r2SCAN+rVV10 run on a single Ir adatom on Ag(111), unreacted with the surface (remark: this method missed its lab check) finished: energy released on adsorbing a free atom from vacuum (positive if exothermic) = 3.28 eV
transition-state theory on optB88-vdW//r2SCAN+rVV10 run on bare ruthenium(0001), reaction HfCp(NMe2)3 → C11H22HfN3* + H* (by C-H scission; HfCp(NMe2)3 = (cyclopentadienyl)tris(dimethylamido)hafnium) at a full inhibitor layer of aniline (bound by aniline → C6H6N* + ½ H2; 1.9 per nm²), supercell area 1.57 nm², p_gas = 10 Pa (remark: not checked against measurements; with estimated vibrations) finished: activation energy of the reaction from the adsorbed state, from the local Arrhenius slope at 250 °C = 0.64 eV, log10(k/s⁻¹) from the adsorbed state at 250 °C = 2.2, log10 of the rate constant of the reverse reaction in s⁻¹ at 250 °C = 5.4, log10 of the reaction probability at 250 °C = -6.1
r2SCAN ΔSCF on r2SCAN+rVV10 geometries run on clean (111) surface of copper, C atom (in C4H13AlN; bonded to 3 H and N; one of 2 alike) of reacted AlH3(NEtMe2) (split into C4H13AlN (on Cu) and H (on Cu)), adsorbed at an areal density of 1.14/nm² (remark: not checked against measurements; other products may be lower; the hole is probably overscreened in this small cell) finished: core-level C 1s binding-energy shift (relative to C bonded to 3 H and N in gaseous AlH3(NEtMe2), after adding the adsorbate-free surface's work function) = -0.45 eV, final-state (screening) part of the C 1s shift (relative to C bonded to 3 H and N in gaseous AlH3(NEtMe2), after adding the adsorbate-free surface's work function) = -1.74 eV
r²SCAN run on tetragonal (P42/nmc) HfO2 with Y on 6.25% of the cation sites, compensating vacancies on 1.56% of the O sites and uncompensated vacancies on 3.12% of the O sites, stress-free, one quasi-random Hf30Y2O61 cell (remark: the same calculation in r2SCAN+rVV10 missed its lab check; the tetragonal cell is distorted, and is tetragonal only on average; the cell is held, and may deform if free; functionals disagree widely) finished: tr(ε^S)/3 (static, relative) = 75.5, lowest principal low-frequency permittivity at constant strain, electronic plus ionic = 20.4, intermediate principal static dielectric constant at constant strain = 46.3, highest principal component of the static clamped-strain permittivity = 159.6
r2SCAN-D4//ωB97X-D3(BJ) run on gas-phase ion-pair formation e⁻ + EtC≡CEt → CH3CH2CC⁻ + C2H5⁺ + e⁻, parent molecule: 3-hexyne (remark: not checked against measurements) finished: thermodynamic threshold energy at 0 K = 10.62 eV
ωB97M-V/C-PCM//B3LYP-D4 run on aqueous cleavage of the Si-O bond of Si(OH)2-O in the ring Si(OH)2O(Si(OH)2O)2 (a cluster model of strained SiO2) by OH⁻, 1 M etchant, 3 more waters treated explicitly, associative channel (remark: this method missed its lab check) finished: overall free-energy barrier ΔG‡ (25 °C, largest climb from the reactants or any earlier minimum) = 61.2 kJ/mol, log10 of the per-bond transition state theory rate in s⁻¹ at 25 °C in 1 M etchant = 2.1
r²SCAN run on amorphous In2O3 (a-In2O3), In atom (with a share of the trapped electrons; neighbours O at 2.16, 2.17, 2.26 and 2.28 Å; nearest metal In at 2.93 Å; 3.53 Å from the defect) at interstitial H (charge -1; as a hydroxyl; nearest metals In at 2.6 Å, In at 2.7 Å, In at 3.0 Å, In at 3.2 Å and In at 3.2 Å) (remark: a learned potential made the glass; it may ionize in a larger cell; metals trap two of the electrons, and in HSE06 such forms are almost never as stable as charge +1; includes a lasting rearrangement of the glass) finished: n_s(defect) − n_s(no defect) within the same atom's sphere = 0.10
B2GP-PLYP-D3(BJ)//ωB97X-D3(BJ) run on e + TaF5(AsH3) → AsH3 + TaF5+ + 2e (dissociative ionization, gas phase) (remark: not checked against measurements) finished: thermodynamic threshold energy at 0 K = 13.96 eV